compound & space group & functional & n(Tl 6s) per atom summed over filled states & mean energy of the filled thallium 6s states measured from the valence band edge [eV] & n(Tl 6p) per atom summed over filled states & n(In 5s) per atom summed over filled states & mean energy of the filled indium 5s states measured from the valence band edge [eV] & n(In 5p) per atom summed over filled states \\
\hline
tetragonal thallium indium chloride Tl$_3$InCl$_6$ & P4$_2$/m, #84 & r²SCAN+rVV10 & 1.9 & -2.71 & 0.7 & 0.8 & -6.28 & 1.4 \\